{"compound": "CdSrAg2Cl6", "space_group": "R3", "method": "MS1", "mean electron mass [m_e]": 0.39}
{"compound": "Sc2Se3", "space_group": "R-3m", "method": "rev-vdW-DF2", "mean electron mass [m_e]": 0.58}
{"compound": "AgBO2", "space_group": "C2/m", "method": "HSE12s", "mean electron mass [m_e]": 0.69}
{"compound": "ordered NaSe0.75S0.25", "space_group": "P3m1", "method": "DFT (r2SCAN)", "mean electron mass [m_e]": 0.37}
{"compound": "Sn3Ba4O10", "space_group": "I4/mmm", "method": "DFT (PBEsol)", "mean electron mass [m_e]": 0.31}
{"compound": "SnGa2MgN4", "space_group": "I-42m", "method": "HSE12s", "mean electron mass [m_e]": 0.19}
{"compound": "Ca3BSbO3", "space_group": "P6_3/mmc", "method": "DFT (LDA)", "mean electron mass [m_e]": 0.70}
{"compound": "VBaPO6", "space_group": "P312", "method": "DFT (PBEsol)", "mean electron mass [m_e]": 1.41}